Calculated properties

- tetragonal Co2Ga3V (110) surface in P4/mmm, 3.9 Å film: r²SCAN surface energy per unit area 1.71 J/m^2
- rhombohedral As4S3SiY8 in R-3m, point defect S_As^0 (site 1 of 2), 32-atom cell, from the pure elements: GGA-PBEsol E_form -1.10 eV
- ferroelectric LiNbO3 in R3c, Ir substituting for Nb, 1 in 8: HSE calculated largest eigenvalue gap in the neighborhood of the Fermi level 1.382 eV, calculated energy gap between occupied and unoccupied states 1.145 eV, net spin magnetization integrated over the cell 2 Bohr magnetons, largest local magnetic moment (spin contribution) 1.213 Bohr magnetons [observed: undoped LiNbO3 (R3c): optical gap = 3.7 eV (298 K)]
- monoclinic La3Pt4Zn4 in C2/m, point defect Ga_Zn, 1 in 12: GGA-PBEsol DOS near EF (about ±0.4 eV) 0.525 states/eV per atom
- triclinic B2Fe2O5 in P-1, point defect V_O^0 (site 2 of 5), 36-atom cell, from the pure elements: r²SCAN (remark: doubtful: it includes the strain energy of another functional's geometry) E_form 5.28 eV
- tetragonal Ca2Cu3Ge4Zn in P-4m2, point defect V_Ca^0, 30-atom cell, from the pure elements: r²SCAN E_form 3.61 eV
- monoclinic Cu2Sn4Sr3 (001) surface in C2/m, 9.1 Å film: BEEF-vdW (remark: doubtful: it includes the strain energy of another functional's geometry) surface energy per unit area 0.65 J/m^2
- monoclinic ordered HfS0.5Se1.25Te0.25 in Pm, point defect V_Se^0 (site 2 of 5), 48-atom cell, from the pure elements: MACE-MPA-0+D3(BJ) (machine-learned potential) E_form 3.07 eV
- beta-N3Na, point defect O_N (4-fold site), 1 in 39: r²SCAN (remark: doubtful: the cell's symmetry or starting geometry may have kept it from a lower structure) mean distance between the dopant and the closest atom 1.254 Å
- rhombohedral Cl6Na3Y in R-3: GGA-PBEsol (remark: doubtful) electron effective mass m* 2.60 m_0
- rhombohedral AlN in R3m, point defect As_N (site 2 of 5), 1 in 35: HSE a 3.117 Å, unit-cell parameter c 37.92 Å, ⟨d⟩ from the doped site to its 4 NNs 2.244 Å, lattice volume change on a per-atom basis 2.341 %
- tetragonal ordered AlP0.4Sb0.6 (100) surface in I-4m2, 8.3 Å film: HSE12s E_vac − E_CBM 4.08 eV
- orthorhombic Ir2LuTi2 in Fmmm: PBEsol+DMFT largest local d moment surviving at long times in the paramagnet 0.113 Bohr magnetons, largest instantaneous d-shell magnetic moment 1.581 Bohr magnetons, m*/m_band 1.085
- orthorhombic Ag3Cu3Ti4 in Amm2: PET-OMat-S (machine-learned potential) (remark: not the ground state) Γ-point frequency of the computational cell's topmost phonon branch 232.7 1/cm
- Nb4O5 in P42/nmc, Sb substituting for Nb, 1 in 16: r2SCAN+rVV10 (remark: doubtful: a missing or small moment may come from starting with too little spin, or none) DOS near EF (about ±0.4 eV) 0.309 states/eV per atom
- rhombohedral Ga2Ir2Ta2Zr in R-3m: r²SCAN DOS near EF (about ±0.2 eV) 0.256 states/eV per atom
- InSb2Te4, freestanding sheet: r²SCAN work function 4.63 eV
- CuC3NH4I, neutral N-on-C antisite (next to 1 H) in a sheet, 40-atom cell: GGA-PBEsol (remark: doubtful) E_vac − E_CBM 3.43 eV
- rhombohedral CoMnO3 in R-3, point defect Li_i^0, 40-atom cell, from the pure elements: r2SCAN+rVV10 (remark: doubtful: it includes the strain energy of another functional's geometry) E_form -1.44 eV
- orthorhombic H4O4P2Zn in Pmma: HSE03 calculated largest eigenvalue gap in the neighborhood of the Fermi level 5.524 eV, calculated energy gap between occupied and unoccupied states 5.524 eV
- In3Al3PAs5 in R3, Hg substituting for Al (site 3 of 3), 1 in 6: r2SCAN+rVV10 calculated largest eigenvalue gap in the neighborhood of the Fermi level 1.050 eV, calculated energy gap between occupied and unoccupied states 0.000 eV
- orthorhombic InLiMgO3 (010) surface in Imm2, 4.3 Å film: r²SCAN surface energy per unit area 1.03 J/m^2
- AlSCl in P21/m, Hg substituting for Al, 1 in 8: rVV10 net spin magnetization integrated over the cell 1 Bohr magnetons, largest local magnetic moment (spin contribution) 0.409 Bohr magnetons
- Nb6WCN6 in Cm: r²SCAN a 17.97 Å, lattice parameter b 2.947 Å, unit-cell parameter c 5.861 Å